First-principles data

compound, space group, system, method, remark, result
bare (111) face of copper, -, "tetraisopropoxohafnium adsorbed on a full inhibitor layer of butanethiol (bound by BuSH → C4H9S* + ½ H2; 6.1 per nm²), less one molecule per cell,, 1.48 nm² supercell", r²SCAN+rVV10, -, "d(Hf_mol···H_inh), shortest 3.22 Å; z(Hf, precursor) − z(top heavy atom, undisturbed layer) 2.7 Å; sum of the Bader net atomic charges over the adsorbed molecule 0.01 e"
gas-phase dissociative ionization e⁻ + ZnMeI → ZnI + CH3⁺ + 2 e⁻, -, -, r²SCAN-D4//ωB97X-D3(BJ), not checked against measurements, reaction threshold energy from thermochemistry at 0 K 13.01 eV
α-cristobalite SiO2(101) with 4.9 single silanols per nm², -, "surface O atom (bonded to Si, and to Si of the adsorbate; 0.1 Å above the adsorbate-free surface's top heavy atom) beside the adsorbed product of the step O-SiMe2(NMe2)* → O-SiHMe2* + MeN=CH2 (earlier: SiMe2(NMe2)2 binds at O-H and loses NMe2 as HNMe2), coverage 0.61 per nm²", PBEsol ΔSCF on r²SCAN+rVV10 geometries, "its lab check passed, but had no case like this; the product may have lower forms", O 1s core-electron binding energy (CEBE) from the adsorbate-free substrate's vacuum level on a scale anchored to one measured line 537.60 eV; ΔEB(O 1s) relative to the substrate line -0.34 eV
bare monoclinic HfO2(-111), -, "reaction Hf(OiPr)3* + iPrOH(g) → Hf(OiPr)4* + H* (on O) at a top Hf atom (originally bonded to 6 O), 1.31 nm² cell", RPBE//r²SCAN+rVV10, not checked against measurements; a state may be metastable; crowded by its periodic images; the last uptake includes an O atom's return to its site, ΔE_uptake of the ligand -0.87 eV
α-Al2O3, R-3c, "Y on Al's site, charge +1, spin 1/2, about C1 symmetry, nucleus: O with 4 Al at 1.87 to 2.01 Å, 2.49 Å from the atom with the most spin", r²SCAN on HSE06 geometries, "the sign means little, as η is near 1", CQ(¹⁷O) 0.99 MHz
N dangling bond (backed by three Ga) with added H near the interface of Al2SiO5 on GaN(0001), -, 1.2 Å into the GaN from its (000-1) nitrogen-face interface with Al2SiO5 (interface 2), HSE, one site in one model; a lower structure may be missing; this method missed its lab check, "trap energy ET − EV for the +2/+1 transition, with respect to the GaN valence band 0.18 eV; trap energy ET − EV for the +1/0 transition, with respect to the GaN valence band 0.81 eV"
bare (0001) face of ruthenium, -, "reaction HfCp(NMe2)3 → Hf(C5H5)(NMe2)2* + NMe2* (HfCp(NMe2)3 = (cyclopentadienyl)tris(dimethylamido)hafnium) at a full inhibitor layer of hexanethiol (bound by HexSH → C6H13S* + ½ H2; 5.7 per nm²), less one molecule per cell,, 1.57 nm² supercell", r²SCAN+rVV10, "not checked against measurements; a structure isn't fully relaxed; from a constrained structure, not a true saddle; the inhibitors move aside, over an unknown barrier", "apparent barrier (transition state vs. separated reactants) 4.61 eV; activation energy from the adsorbed state 5.33 eV; inhibitor-induced shift in transition-state energy (inhibited minus uninhibited surface, each at its best site) 7.10 eV"
adsorbate-free Mo (110) facet, -, "Mo atom (in ClMoO2; bonded to 2 O and Cl, and to 3 Mo of the surface) of reacted MoO2Cl2 (split into ClMo (on Mo), 2 × O (on Mo) and Cl (on Mo)), adsorbate coverage of 0.89 per nm²", r²SCAN+rVV10, other products may be lower, distance from Mo to its nearest bonded O neighbour 2.14 Å; d_max(Mo–O) 2.21 Å; Mo-Cl bond distance 2.30 Å; shortest bond length Mo-Mo (to the surface) 2.48 Å; longest bond length Mo-Mo (to the surface) 2.72 Å; height above the topmost non-hydrogen atom of the adsorbate-free surface 1.8 Å